Calculated properties

Crystal & System & Functional & Remark & Result \\
\hline
CO adsorbed on α-cristobalite SiO2(101) with 2.4 OSiMe3 and 2.4 OH per nm² & coverage 0.61 per nm², intact & RPBE-D3//r2SCAN+rVV10 & not checked against measurements; one of several forms of this termination & adsorption energy (negative if bound) -0.23 eV \\
NH$_{3}$ on the fully Si–Cl terminated Si(111) surface & molecular adsorbate, areal density 0.87 nm⁻² & r2SCAN+rVV10 & not checked against measurements & adsorption energy (negative if bound) -0.13 eV \\
SiCl$_{4}$ on amorphous HfO$_{2}$ with 6.7 OH/nm² & molecular adsorbate, areal density 0.84 nm⁻² & ωB97M-V//r2SCAN+rVV10 & not checked against measurements; one small patch, and a learned potential made the glass; at best metastable, as a reacted form is lower in r2SCAN+rVV10 & adsorption energy (negative if bound) -1.53 eV \\
Si2Cl6 adsorbed on bare α-Al2O3(0001) & coverage 0.73 per nm², intact & r2SCAN+rVV10 & not checked against measurements; at best metastable, as a reacted form is lower in r2SCAN+rVV10 & adsorption energy (negative if bound) -1.01 eV \\
SiCl$_{4}$ adsorbed at the bare (0001) face of β-Si$_{3}$N$_{4}$ & molecular adsorbate, areal density 0.67 nm⁻² & rev-vdW-DF2//r2SCAN+rVV10 & not checked against measurements; the surface is metastable, as it has a lower form; at best metastable, as a reacted form is lower in r2SCAN+rVV10 & adsorption energy (negative if bound) -2.62 eV \\
CH$_{3}$ on EtCp-precovered Ru(0001) (1.3 EtCp/nm²) & periodic surface cell of 1.59 square nanometres & RPBE//rev-vdW-DF2 & the same calculation in rev-vdW-DF2 missed its lab check on clean surfaces & adsorption energy (negative if bound) -1.64 eV \\
ZrCp(NMe2)3 adsorbed on bare Cu2O(111) & molecular adsorbate, areal density 0.81 nm⁻² & rev-vdW-DF2//r2SCAN+rVV10 & not checked against measurements; partly dissociated, with a bond stretched by over 18%; distant slab atoms move, so it may depend on the cell's size; the surface is metastable, as it has a lower form & adsorption energy (negative if bound) -2.57 eV \\
AlH$_{2}$I* on Al/Ir-terminated IrAl(110) & - & r2SCAN+rVV10//rev-vdW-DF2 & the same calculation in rev-vdW-DF2 missed its lab check; a bond is so stretched that an adsorbate may be little more than its pieces & adsorption energy (negative if bound) -4.28 eV; formation energy (against Al(s), HI(g) and H2(g)) -4.27 eV \\